DFT results

Formula & Space group & Method & K$_{0}$ [GPa] \\
\hline
trigonal Al$_{5}$RhNiMg & P31m & r2SCAN meta-GGA & 124 \\
monoclinic KAsP$_{2}$O$_{7}$ & P2$_{1}$/c & r2SCAN meta-GGA & 23 \\
Ir2InSb & P-6m2 & r2SCAN meta-GGA & 167 \\
AcCrO3 & Pm-3m & r2SCAN meta-GGA & 195 \\
rhombohedral YGaB$_{2}$O$_{6}$ & R$\bar{3}$ & r2SCAN meta-GGA & 177 \\
cubic WIrSrKO$_{6}$ & F$\bar{4}$3m & r2SCAN+U & 200 \\
monoclinic InSbO$_{4}$ & P2$_{1}$/c & r2SCAN meta-GGA & 190 \\
orthorhombic AuAg$_{2}$ & Immm & r2SCAN meta-GGA & 119 \\
monoclinic V$_{5}$MnO$_{12}$ & Pm & r2SCAN+U & 242 \\
Au4Be3 & P4/mmm & r2SCAN meta-GGA & 142 \\
hexagonal PtRu & P$\bar{6}$m2 & DFT (PBEsol) & 316 \\
orthorhombic FeNiF$_{4}$ & Cmmm & r2SCAN+U & 119 \\
monoclinic NdLiO$_{2}$ & P2$_{1}$/c & r2SCAN+rVV10 & 117 \\
tetragonal Cr$_{3}$Li$_{8}$Si$_{6}$F$_{6}$ & I4/mmm & r2SCAN meta-GGA & 94 \\
BaGa2Si4 & Cmc21 & r2SCAN meta-GGA & 72 \\
monoclinic Cd$_{2}$HgMg$_{3}$Sb$_{12}$ & C2 & r2SCAN+rVV10 & 35 \\
tetragonal InGeTaO$_{6}$ & P4$_{2}$nm & r2SCAN meta-GGA & 226 \\
TaNb2N4 & P4/mmm & DFT (PBEsol) & 325 \\
orthorhombic Rh$_{2}$NiO$_{4}$ & Imma & r2SCAN+U & 192 \\
orthorhombic ordered LiZnIn$_{0.5}$Ga$_{2.5}$As$_{4}$ & Pmm2 & r2SCAN+rVV10 & 69 \\
trigonal Nb$_{19}$Ge$_{5}$ & P$\bar{3}$ & r2SCAN meta-GGA & 182 \\
tetragonal PdCa$_{4}$ & I4/mmm & r2SCAN meta-GGA & 22 \\
CaNb2O6 & C2/m & r2SCAN meta-GGA & 103 \\
monoclinic AlGaSe$_{3}$ & Cc & r2SCAN+rVV10 & 38 \\
MgNiB8O14 & Amm2 & r2SCAN+U & 229 \\
monoclinic HfCa$_{3}$Si$_{2}$O$_{9}$ & P2$_{1}$/c & r2SCAN meta-GGA & 114 \\
tetragonal Co$_{2}$WHfSi$_{2}$ & P$\bar{4}$m2 & r2SCAN meta-GGA & 207 \\
monoclinic PtPd$_{2}$K$_{3}$Cs$_{3}$C$_{6}$ & Cm & r2SCAN meta-GGA & 34 \\
Cs2RbAg2GaS4 & P21/c & r2SCAN+rVV10 & 21 \\
C14 Be$_{2}$Mo & - & DFT (PBEsol) & 207 \\
B2P2H7F3 & P1 & r2SCAN+rVV10 & 11 \\
hexagonal Mn$_{3}$LuB$_{2}$ & P6/mmm & r2SCAN meta-GGA & 148 \\